Computed values

| Compound | Symmetry | Case | Functional | Remark | Result | observed |
|---|---|---|---|---|---|---|
| W4CoCuAl10 | P4/mmm | - | PBEsol | - | lattice constant a 3.742 Å; lattice constant c 16.38 Å | - |
| Ga1 La1 Mg1 Pd2 | I-4m2, tetragonal | Zr replacing La, 1 out of 5 | r2SCAN | - | lattice constant a 4.002 Å; lattice constant c 12.36 Å; mean distance from the doped site to its 8 nearest neighbours 2.870 Å; change in volume per atom -3.186 % | - |
| F4 Pd1 Sr1 | I4/mcm, tetragonal | Pb replacing Sr, 1 out of 4 | r2SCAN | - | lattice constant a 5.844 Å; lattice constant c 10.71 Å; mean distance from the doped site to its 8 nearest neighbours 2.539 Å; change in volume per atom 0.875 % | - |
| As4 S3 Si1 Y8 | R-3m, rhombohedral | Ge replacing As (site 1 of 2), 1 out of 8 | r2SCAN | - | lattice constant a 8.115 Å; lattice constant c 19.82 Å; mean distance from the doped site to its 6 nearest neighbours 2.869 Å; change in volume per atom 0.222 % | - |
| C3 O1 Zr4 | Cmmm, orthorhombic | F replacing O, 1 out of 4 | r2SCAN | - | lattice constant a 6.664 Å; lattice constant b 9.373 Å; lattice constant c 3.314 Å; mean distance from the doped site to its 6 nearest neighbours 2.479 Å; change in volume per atom 0.813 % | - |
| Al2 S1 Se2 | I4_1md, tetragonal | - | HSE06 | - | lattice constant a 6.985 Å; lattice constant c 11.27 Å | - |
| ordered Ga0.25Al0.75As | P3m1, trigonal | Sn replacing Ga (site 2 of 2), Sn doping level: 25% | r2SCAN | - | lattice constant a 4.014 Å; lattice constant c 26.80 Å; mean distance from the doped site to its 4 nearest neighbours 2.731 Å; change in volume per atom 2.271 % | - |
| B1 Ni6 Sc2 | Fm-3m, cubic | - | r2SCAN | - | lattice constant a 7.510 Å; density 7.101 g/cm³; mean distance to the nearest neighbour 2.117 Å; shortest distance between two atoms 1.963 Å | - |
| C4 Hf8 N1 | R-3m, rhombohedral | Zr replacing Hf (3-fold site), 1 out of 16 | r2SCAN | - | lattice constant a 6.542 Å; lattice constant c 15.82 Å; mean distance from the doped site to its 3 nearest neighbours 2.289 Å; change in volume per atom 0.322 % | - |
| rock salt InP | - | Ag replacing In, 1 out of 16 | r2SCAN | - | lattice constant a 5.488 Å; mean distance from the doped site to its 6 nearest neighbours 2.688 Å; change in volume per atom -0.242 % | - |
| ordered In0.75Al0.25Sb | P-1, triclinic | - | r2SCAN | - | lattice constant a 4.221 Å; lattice constant b 7.279 Å; lattice constant c 7.436 Å | - |
| Cd4HgO5 | C2/m | N substituting for O (next to 6 Cd), 1 in 15 | r2SCAN | - | lattice constant a 11.15 Å; lattice constant b 3.361 Å; lattice constant c 8.216 Å; mean distance from the doped site to its 6 nearest neighbours 2.340 Å; change in volume per atom 0.081 % | - |
| As2 Cs2 Ge1 | Ibam, orthorhombic | Ba replacing Cs, Ba doping level: 25% | r2SCAN | - | lattice constant a 7.597 Å; lattice constant b 14.29 Å; lattice constant c 6.635 Å; mean distance from the doped site to its 10 nearest neighbours 3.732 Å; change in volume per atom -3.952 % | - |
| Ir1 Np1 Sn1 | P-62m, hexagonal | Si replacing Sn, 1 out of 9 | PBEsol | - | lattice constant a 7.239 Å; lattice constant c 3.971 Å; mean distance from the doped site to its 4 nearest neighbours 2.553 Å; change in volume per atom -1.535 % | - |
| Ag1 Mg2 Ni1 | P4/mmm, tetragonal | - | r2SCAN | - | lattice constant a 3.079 Å; lattice constant c 6.695 Å | - |
| ZrNi2Al5 | I4/mmm | - | r2SCAN | - | lattice constant a 3.998 Å; lattice constant c 14.48 Å; density 4.930 g/cm³; mean distance to the nearest neighbour 2.503 Å; shortest distance between two atoms 2.395 Å | a = 4.01 Å (tetragonal) |
| B4 Ga1 P5 | Imm2, orthorhombic | Si replacing B (site 1 of 2), 1 out of 12 | r2SCAN | - | lattice constant a 3.357 Å; lattice constant b 17.03 Å; lattice constant c 4.730 Å; mean distance from the doped site to its 4 nearest neighbours 2.218 Å; change in volume per atom 2.830 % | - |
| Al3 Co6 Nb1 Ti2 | Pmm2, orthorhombic | Ta replacing Ti (next to 4 Al and 8 Co), 1 out of 8 | r2SCAN | - | lattice constant a 3.755 Å; lattice constant b 3.911 Å; lattice constant c 10.25 Å; mean distance from the doped site to its 12 nearest neighbours 2.583 Å; change in volume per atom 0.587 % | - |
| B1 Co2 | I4/mcm, tetragonal | Sn replacing Co, 1 out of 16 | r2SCAN | - | lattice constant a 5.020 Å; lattice constant c 4.267 Å; mean distance from the doped site to its 15 nearest neighbours 2.560 Å; change in volume per atom 4.191 % | - |
| Nb1 Rh1 Se2 Te2 | Pm, monoclinic | Sb replacing Se (next to 2 Nb and 1 Rh), 1 out of 8 | rev-vdW-DF2 | - | lattice constant a 6.191 Å; lattice constant b 3.641 Å; lattice constant c 6.321 Å; mean distance from the doped site to its 3 nearest neighbours 2.758 Å; change in volume per atom -0.237 % | - |
| ordered Sn0.1875Ge0.8125 | Cm, monoclinic | Ga replacing Sn (site 1 of 3), 1 out of 6 | r2SCAN | - | lattice constant a 14.19 Å; lattice constant b 8.245 Å; lattice constant c 7.137 Å; mean distance from the doped site to its 4 nearest neighbours 2.481 Å; change in volume per atom -1.728 % | - |
| Mo2 Si4 Ta1 Ti1 | Pmm2, orthorhombic | - | r2SCAN | - | lattice constant a 3.118 Å; lattice constant b 7.961 Å; lattice constant c 4.781 Å | - |
| Al2 Co2 Ti1 | I4/mmm, tetragonal | Zr replacing Ti, 1 out of 5 | PBEsol | - | lattice constant a 2.787 Å; lattice constant c 17.02 Å; mean distance from the doped site to its 12 nearest neighbours 2.866 Å; change in volume per atom 1.780 % | - |
| Al2 As1 Ga1 P2 | Imm2, orthorhombic | Si replacing Al (next to 2 As and 2 P), 1 out of 10 | r2SCAN | - | lattice constant a 3.896 Å; lattice constant b 3.893 Å; lattice constant c 16.59 Å; mean distance from the doped site to its 4 nearest neighbours 2.328 Å; change in volume per atom -1.022 % | - |
| ordered PbS0.2Se0.4Te0.4 | I4mm, tetragonal | - | HSE06 | - | lattice constant a 4.443 Å; lattice constant c 31.87 Å; density 7.817 g/cm³; mean distance to the nearest neighbour 2.966 Å; shortest distance between two atoms 2.819 Å | - |
| Ga3 Mg1 Sn4 Sr2 | C222, orthorhombic | Bi replacing Sn (site 1 of 3), 1 out of 12 | r2SCAN | - | lattice constant a 7.202 Å; lattice constant b 7.006 Å; lattice constant c 10.75 Å; mean distance from the doped site to its 4 nearest neighbours 2.962 Å; change in volume per atom 1.044 % | - |
| Mo3 O8 Zn2 | P6_3mc, hexagonal | W replacing Mo, 1 out of 6 | PBEsol | doubtful: this method may have relaxed the cell to another structure than the given one | lattice constant a 5.747 Å; lattice constant c 10.42 Å; mean distance from the doped site to its 6 nearest neighbours 2.016 Å; change in volume per atom 0.300 % | - |
| ordered ScP0.5As0.5 | R-3m, rhombohedral | Sb replacing P, 1 out of 13 | r2SCAN | - | lattice constant a 3.833 Å; lattice constant c 18.76 Å; mean distance from the doped site to its 6 nearest neighbours 2.823 Å; change in volume per atom 1.257 % | - |
| In5AlP5As | Pm | - | r2SCAN | - | lattice constant a 7.184 Å; lattice constant b 4.145 Å; lattice constant c 10.16 Å | - |
| Mg1 O4 V2 | I4_1/amd, tetragonal | Pd replacing vanadium, 1 out of 8 | r2SCAN | - | lattice constant a 5.880 Å; lattice constant c 8.699 Å; mean distance from the doped site to its 6 nearest neighbours 2.274 Å | - |
| Al1 Ga2 N2 P1 | Imm2, orthorhombic | - | HSE06 | - | lattice constant a 3.388 Å; lattice constant b 10.13 Å; lattice constant c 4.789 Å | - |
| ordered CdS0.2Te0.8 | Cm, monoclinic | - | r2SCAN | - | lattice constant a 7.869 Å; lattice constant b 4.543 Å; lattice constant c 18.74 Å | - |